Ta10Ge3Si3 in Fmm2, uniaxially strained by +2.4% along [100] / DFT (PBE) / longest distance from Ge to its first shell of neighbours 2.719 Å / mean transverse strain -0.649 %
Ge3SiO8 in P2/m, uniaxially strained by -1.6% along [001] / DFT (PBE) / longest distance from Ge to its first shell of neighbours 1.946 Å / mean transverse strain 0.478 %